Calculated properties

We ran HSE06 + one-dimensional multiphonon theory on tungsten on the hafnium site in HfO₂ (hafnium(IV) oxide) in Pca2₁ (total magnetic moment 2 μB for q = -2 and 1 μB for q = -3) (remark: one charge is never the lowest (negative U); depends on where the coupling is taken; such values missed their lab check badly, and real capture can be far faster) and found that its σn(T = 300 K) for direct multiphonon capture of an electron at a defect of charge -2 is 8e-18 cm², its σn(T = 150 K) for direct multiphonon capture of an electron at a defect of charge -2 is 6.2e-19 cm², its σn(T = 450 K) for direct multiphonon capture of an electron at a defect of charge -2 is 2.5e-17 cm², its Cn (300 K, direct multiphonon capture, defect charge q = -2 before capture) is 6.8e-11 cm³/s and its Ea of the electron capture cross section around 300 K, defect initially in charge state -2 is 0.08 eV.
When Co on Ti's site in tetragonal SrTiO3 in I4/mcm (net spin 1 μB at charge 0 and 2 μB at charge -1, in a metastable form at charge -1) is calculated with r²SCAN + one-dimensional multiphonon theory with HSE06 coupling (remark: the spin is unsure; a lower electronic state was found; the carrier changes its orbital on the way; depends on the cell's size; may include a distortion of the host itself; other routes probably dominate; such values missed their lab check badly, and real capture can be far faster), the hole-capture cross section of the -1 charge state at 300 K, direct multiphonon process is 2.5e-15 cm².
We ran DD-r²SCAN + one-dimensional multiphonon theory with HSE06 coupling on N on O's site in monoclinic ZrO2 in P21/c (on the O site with 3 Zr neighbours at a mean 2.09 Å, net spin 1 μB at charge +2 and 0 μB at charge +1, in a metastable form at charge +2) (remark: one charge is never the lowest (negative U); the host also self-traps holes; such values missed their lab check badly, and real capture can be far faster) and found that its hole-capture cross section of the +1 charge state at 300 K, direct multiphonon process is 1.4e-18 cm².
When a pair made of substitutional sulfur and substitutional gold in Si (elemental silicon) (total magnetic moment 2 μB for q = +1 and 1 μB for q = 0) is calculated with HISS + one-dimensional multiphonon theory with HSE06 coupling (remark: the spin is unsure; from an extrapolated curve; other routes probably dominate; such values missed their lab check badly, and real capture can be far faster), the hole-capture cross section of the 0 charge state at 300 K, direct multiphonon process is 4.4e-19 cm².
We ran HSE06 + one-dimensional multiphonon theory on a pair made of an oxygen vacancy defect and lanthanum on the zirconium site in ordered Hf₀.₅Zr₀.₅O₂ in Pc (O position, neighbour shell 1 Hf + 2 Zr averaging 2.11 Å, spin moment 1 μB at q = +2, 0 μB at q = +1) (remark: the host also self-traps holes; such values missed their lab check badly, and real capture can be far faster) and found that its hole-capture cross section of the +1 charge state at 300 K, direct multiphonon process is 1.5e-17 cm², its hole-capture cross section of the +1 charge state at 150 K, direct multiphonon process is 1.1e-18 cm², its hole-capture cross section of the +1 charge state at 450 K, direct multiphonon process is 5.6e-17 cm², its hole trapping coefficient at 300 K via direct multiphonon emission, trap charge state +1 prior to capture is 1.1e-10 cm³/s and its Ea of the hole-capture cross-section σp(T) around 300 K (initial charge state q = +1) is 0.09 eV.
We ran HSE06 + one-dimensional multiphonon theory on an indium-on-phosphorus antisite defect in InP (indium monophosphide) (total magnetic moment 2 μB for q = +2 and 3 μB for q = +1) (remark: the spin is unsure; such values missed their lab check badly, and real capture can be far faster) and found that its hole-capture cross section of the +1 charge state at 300 K, direct multiphonon process is 4.6e-15 cm², its hole-capture cross section of the +1 charge state at 150 K, direct multiphonon process is 3e-15 cm², its hole-capture cross section of the +1 charge state at 450 K, direct multiphonon process is 5.1e-15 cm², its hole trapping coefficient at 300 K via direct multiphonon emission, trap charge state +1 prior to capture is 6.5e-08 cm³/s and its Ea of the hole-capture cross-section σp(T) around 300 K (initial charge state q = +1) is 0.01 eV.
We ran DD-r²SCAN + one-dimensional multiphonon theory with HSE06 coupling on Cl on O's site in Cu2O in Pn-3m (net spin 0 μB at charge +1 and 1 μB at charge 0) (remark: it has rearranged away from the named sites; one charge is never the lowest (negative U); one vibration describes it poorly; from an extrapolated curve; other routes probably dominate; such values missed their lab check badly, and real capture can be far faster) and found that its σn(T = 300 K) for direct multiphonon capture of an electron at a defect of charge +1 is 2.9e-16 cm².
When cobalt on the yttrium site in C-type yttrium sesquioxide (at the Y site with 6 O neighbors (average distance 2.28 Å), spin moment 6 μB in the +2 charge state and 5 μB in the +1 charge state, with the +1 charge state in a metastable structure) is calculated with DD-r²SCAN + one-dimensional multiphonon theory with HSE06 coupling (remark: the same atoms are lower as another defect; the spin is unsure; a lower electronic state was found; the host also self-traps holes; from an extrapolated curve; such values missed their lab check badly, and real capture can be far faster), the hole-capture cross section of the +1 charge state at 300 K, direct multiphonon process is 7.2e-19 cm².
When a pair made of a hydrogen interstitial defect and boron on the carbon site in 4H-carborundum (C_k site, net magnetic moment 1 μB when the charge is -1 and 0 μB when it is -2) is calculated with HSE06 + one-dimensional multiphonon theory (remark: one charge is never the lowest (negative U); the pair isn't bound at some charges; one vibration describes it poorly; such values missed their lab check badly, and real capture can be far faster), the σn(T = 300 K) for direct multiphonon capture of an electron at a defect of charge -1 is 4.4e-19 cm², the σn(T = 150 K) for direct multiphonon capture of an electron at a defect of charge -1 is 2.8e-20 cm², the σn(T = 450 K) for direct multiphonon capture of an electron at a defect of charge -1 is 2.5e-18 cm², the Cn (300 K, direct multiphonon capture, defect charge q = -1 before capture) is 8.6e-12 cm³/s and the Ea of the electron capture cross section around 300 K, defect initially in charge state -1 is 0.12 eV.
We ran HSE06 + one-dimensional multiphonon theory on Ge on C's site next to Mg on C's site in C in Fd-3m (net spin 0 μB at charge 0 and 1 μB at charge -1) (remark: it has rearranged away from the named sites; the carrier changes its orbital on the way; from an extrapolated curve; such values missed their lab check badly, and real capture can be far faster) and found that its σn(T = 300 K) for direct multiphonon capture of an electron at a defect of charge 0 is 1.9e-17 cm², its σn(T = 150 K) for direct multiphonon capture of an electron at a defect of charge 0 is 6e-18 cm², its σn(T = 450 K) for direct multiphonon capture of an electron at a defect of charge 0 is 5.6e-17 cm², its Cn (300 K, direct multiphonon capture, defect charge q = 0 before capture) is 3.1e-10 cm³/s and its Ea of the electron capture cross section around 300 K, defect initially in charge state 0 is 0.07 eV.
We ran HISS + one-dimensional multiphonon theory with HSE06 coupling on bismuth on the lanthanum site in hexagonal lanthanum sesquioxide (total magnetic moment 1 μB for q = -1 and 0 μB for q = -2) (remark: one charge is never the lowest (negative U); the same atoms are lower as another defect; depends on where the coupling is taken; such values missed their lab check badly, and real capture can be far faster) and found that its σn(T = 300 K) for direct multiphonon capture of an electron at a defect of charge -1 is 9.1e-17 cm².
We ran HSE06 + one-dimensional multiphonon theory on Mg on Si's site next to interstitial H in β-Si3N4 in P63/m (net spin 1 μB at charge -2 and 0 μB at charge -3) (remark: one charge is never the lowest (negative U); it has rearranged away from the named sites; the pair isn't bound at some charges; one vibration describes it poorly; the repulsion is overstated; depends on where the coupling is taken; such values missed their lab check badly, and real capture can be far faster) and found that its σn(T = 300 K) for direct multiphonon capture of an electron at a defect of charge -2 is 1.9e-20 cm², its σn(T = 150 K) for direct multiphonon capture of an electron at a defect of charge -2 is 5.6e-22 cm², its σn(T = 450 K) for direct multiphonon capture of an electron at a defect of charge -2 is 1e-19 cm², its Cn (300 K, direct multiphonon capture, defect charge q = -2 before capture) is 2.6e-13 cm³/s and its Ea of the electron capture cross section around 300 K, defect initially in charge state -2 is 0.12 eV.
We ran HISS + one-dimensional multiphonon theory with HSE06 coupling on a hydrogen interstitial defect in h-boron nitride in P6₃/mmc (total magnetic moment 0 μB for q = +1 and 1 μB for q = 0) (remark: one charge is never the lowest (negative U); the carrier changes its orbital on the way; such values missed their lab check badly, and real capture can be far faster) and found that its hole-capture cross section of the 0 charge state at 300 K, direct multiphonon process is 3.5e-18 cm².
We ran r²SCAN + one-dimensional multiphonon theory with HSE06 coupling on Hf on Al's site in theta-Al2O3 in C2/m (on the Al site with 6 O neighbours at a mean 1.93 Å, net spin 0 μB at charge +1 and 1 μB at charge 0) (remark: from an extrapolated curve; near or past the s-wave limit, so it only shows fast capture; such values missed their lab check badly, and real capture can be far faster) and found that its σn(T = 300 K) for direct multiphonon capture of an electron at a defect of charge +1 is 1.5e-13 cm².
When Ag on Ga's site in CuAu-I ordered InGaAs2 in P-4m2 (net spin 1 μB at charge -1 and 0 μB at charge -2) is calculated with HSE06 + one-dimensional multiphonon theory (remark: from an extrapolated curve; other routes probably dominate; depends on where the coupling is taken; such values missed their lab check badly, and real capture can be far faster), the hole-capture cross section of the -2 charge state at 300 K, direct multiphonon process is 1.2e-20 cm², the hole-capture cross section of the -2 charge state at 150 K, direct multiphonon process is 8.5e-23 cm², the hole-capture cross section of the -2 charge state at 450 K, direct multiphonon process is 2.4e-19 cm², the hole trapping coefficient at 300 K via direct multiphonon emission, trap charge state -2 prior to capture is 2e-13 cm³/s and the Ea of the hole-capture cross-section σp(T) around 300 K (initial charge state q = -2) is 0.20 eV.
We ran HISS + one-dimensional multiphonon theory with HSE06 coupling on a phosphorus-vacancy complex in Ge (germanium) (total magnetic moment 0 μB for q = -1 and 1 μB for q = -2) (remark: the spin is unsure; other routes probably dominate; such values missed their lab check badly, and real capture can be far faster) and found that its σn(T = 300 K) for direct multiphonon capture of an electron at a defect of charge -1 is 1.2e-19 cm².
When zinc on the magnesium site in MgO (magnesium monoxide) (total magnetic moment 1 μB for q = +1 and 0 μB for q = 0) is calculated with r²SCAN + one-dimensional multiphonon theory with HSE06 coupling (remark: one charge would lose its carrier to a band; from an extrapolated curve; such values missed their lab check badly, and real capture can be far faster), the hole-capture cross section of the 0 charge state at 300 K, direct multiphonon process is 1.3e-20 cm².
When In on Zn's site next to a vacancy of O in wurtzite ZnO in P63mc (net spin 1 μB at charge +2 and 0 μB at charge +1) is calculated with HISS + one-dimensional multiphonon theory with HSE06 coupling (remark: one charge is never the lowest (negative U); the pair isn't bound at some charges; such values missed their lab check badly, and real capture can be far faster), the hole-capture cross section of the +1 charge state at 300 K, direct multiphonon process is 9.4e-19 cm².
We ran HISS + one-dimensional multiphonon theory with HSE06 coupling on a vacancy of Sc in cubic Sc2O3 in Ia-3 (on the Sc site with 6 O neighbours at a mean 2.12 Å, net spin 1 μB at charge +2 and 0 μB at charge +1) (remark: the same atoms are lower as another defect; the spin is unsure; may be a broken-symmetry spin state; such values missed their lab check badly, and real capture can be far faster) and found that its hole-capture cross section of the +1 charge state at 300 K, direct multiphonon process is 1.4e-17 cm².
When iron on the zinc site in ZnTe (zinc telluride) (total magnetic moment 4 μB for q = 0 and 3 μB for q = -1) is calculated with HSE06 + one-dimensional multiphonon theory (remark: other routes probably dominate; depends on where the coupling is taken; such values missed their lab check badly, and real capture can be far faster), the σn(T = 300 K) for direct multiphonon capture of an electron at a defect of charge 0 is 4.7e-22 cm², the σn(T = 150 K) for direct multiphonon capture of an electron at a defect of charge 0 is 4.5e-23 cm², the σn(T = 450 K) for direct multiphonon capture of an electron at a defect of charge 0 is 1.4e-21 cm², the Cn (300 K, direct multiphonon capture, defect charge q = 0 before capture) is 1.6e-14 cm³/s and the Ea of the electron capture cross section around 300 K, defect initially in charge state 0 is 0.08 eV.
We ran HISS + one-dimensional multiphonon theory with HSE06 coupling on a pair made of an aluminum vacancy defect and carbon on the nitrogen site in AlN (aluminium nitride) (total magnetization (μB): 0 for q = 0, 1 for q = -1, metastable minimum for q = 0) (remark: one charge is never the lowest (negative U); the same atoms are lower as another defect; a lower electronic state was found; other routes probably dominate; such values missed their lab check badly, and real capture can be far faster) and found that its hole-capture cross section of the -1 charge state at 300 K, direct multiphonon process is 5e-15 cm².
We ran r²SCAN + one-dimensional multiphonon theory with HSE06 coupling on a gallium interstitial in GaP (gallium monophosphide) (total magnetic moment 1 μB for q = 0 and 0 μB for q = -1) (remark: one charge is never the lowest (negative U); from an extrapolated curve; such values missed their lab check badly, and real capture can be far faster) and found that its σn(T = 300 K) for direct multiphonon capture of an electron at a defect of charge 0 is 5.3e-15 cm².
When oxygen on the arsenic site in GaAs (gallium monoarsenide) (total magnetic moment 0 μB for q = +1 and 1 μB for q = 0) is calculated with r²SCAN + one-dimensional multiphonon theory with HSE06 coupling (remark: one charge is never the lowest (negative U); near or past the s-wave limit, so it only shows fast capture; such values missed their lab check badly, and real capture can be far faster), the σn(T = 300 K) for direct multiphonon capture of an electron at a defect of charge +1 is 4.9e-13 cm².
When a pair made of an indium vacancy defect and titanium on the indium site in c-diindium trioxide (first In site 6-coordinate by O, mean 2.18 Å, second In site 6-coordinate by O, mean 2.19 Å, spin-only moments 1 μB (charge +1) and 0 μB (charge 0)) is calculated with r²SCAN + one-dimensional multiphonon theory with HSE06 coupling (remark: one charge is never the lowest (negative U); a lower electronic state was found; other routes probably dominate; such values missed their lab check badly, and real capture can be far faster), the σn(T = 300 K) for direct multiphonon capture of an electron at a defect of charge +1 is 4.6e-18 cm².